Hf (single atom) / free-standing pristine 1L GaS / HSE06+rVV10 on r2SCAN+rVV10 geometries (remark: the same calculation in r2SCAN+rVV10 missed its lab check; may not be converged; the highest hop lies on one face, not in the crossing) / saddle-point energy for permeation relative to the free atom -0.89 eV
bare, unpassivated NiSi(010) (space group No. 62, Pnma setting, b shortest), surface Ni atom (bonded to H and 5 Si, and to Si of the adsorbate; 0.2 Å above the adsorbate-free surface's top heavy atom) beside reacted SiH3Cl (split into SiH3 (on Ni and Si) and Cl (on Si)), θ = 0.89 nm⁻² / RPBE ΔSCF on r2SCAN+rVV10 geometries (remark: its lab check passed, but had no case like this; the thin slab distorts; the surface is metastable, as it has a lower form; other products may be lower) / Ni 2p3/2 core-level shift with respect to the substrate line -0.53 eV
amorphous In-Ga-Zn oxide (In:Ga:Zn = 3:1:1), O vacancy (charge +1; the missing O was bonded to 2 In and 1 Zn; nearest metals In at 1.5 Å, In at 2.5 Å, Zn at 2.7 Å, Ga at 3.2 Å and In at 3.5 Å) / HSE06 on r2SCAN geometries (remark: not checked against measurements; a learned potential made the glass; this form is never the stable one in HSE06) / rms width of the whole ESR spectrum from In, Ga and H hyperfine coupling 682.1 mT / standard deviation of the full EPR spectrum due to In, Ga and H hyperfine splittings excluding the largest-contributing nucleus 13.6 mT / spin participation ratio (as a fraction of a cell of about 170 atoms) 0.022
hydroxylated rutile SnO2 (110) surface with terminal and bridging OH densities of 4.7 and 4.7 nm⁻² respectively, reaction O-H* + Sn(NMe2)4 → O-Sn(NMe2)3* + HNMe2 (first ligand exchange), surface supercell of 1.29 nm² / r2SCAN+rVV10 (remark: not checked against measurements; other bonds change too; sensitive to the slab's thickness) / E_rxn (separated products vs. separated reactants) -1.04 eV / reaction energy ΔE, separated reactants → adsorbed products (before desorption) -1.87 eV / desorption energy E_des (gaseous product) 0.83 eV
AlMe2Cl adsorbed on Si(100)-(2×1), with one Br on each dimer atom, coverage 0.85 per nm², intact / rev-vdW-DF2//r2SCAN+rVV10 (remark: not checked against measurements; at best metastable, as a reacted form is lower in r2SCAN+rVV10) / E_ads (vs. ½ [AlMe2Cl]2) 0.24 eV
antipolar Pbca polymorph of HfO2 co-substituted with lanthanum (6.25% of metal sites) and cerium (3.12% of metal sites) and compensated by oxygen vacancies (1.56% of oxygen sites), σ = 0, single SQS configuration, Hf29La2CeO63 / r2SCAN+rVV10 / average Bader charge per La atom 2.14 e / average Bader charge per Hf atom 2.73 e / average Bader charge per Ce atom 2.41 e / average Bader charge per O atom -1.36 e
amorphous GaZnO_x (Ga/Zn = 1/5), O atom (bonded to 4 Zn; 2.76 Å from the defect) at an O vacancy holding two H (charge 0; as two H on metals; the missing O was bonded to 2 Ga and 1 Zn; nearest metals Ga at 1.7 Å, Zn at 1.9 Å, Ga at 2.9 Å, Zn at 3.4 Å and Zn at 3.6 Å) / r2SCAN meta-GGA (remark: not checked against measurements; a learned potential made the glass; includes a lasting rearrangement of the glass; with the core hole its sign may differ) / initial-state chemical shift of the O 1s binding energy from its mean in the defect-free film -0.36 eV / initial-state O 1s core-level binding energy shift relative to the same atom in the defect-free structure -0.38 eV
amorphous InGaZnO_x (In/Ga/Zn molar ratio 1/2/1), O atom (neighbours Ga at 1.83 Å (which has 4 O), Zn at 1.96 Å (5 O), In at 2.14 Å (5 O)), sample 3, generated by quenching, no defect introduced, smeared by 1 eV, energy axis anchored to the peak position measured for ZnO / r2SCAN with half a core hole (remark: such values missed their lab check; a learned potential made the glass) / O K-edge absorption onset at a cross section of 0.25 Mb 531.98 eV / centroid energy of the O K-edge absorption spectrum between 528 and 548 eV 538.86 eV / 1st peak energy in O K-XANES (of 3 peaks) 534.1 eV / absorption peak position E_peak at the O K edge (peak 2 of 3) 537.0 eV / O K-edge XANES peak position (peak 3 of 3) 539.8 eV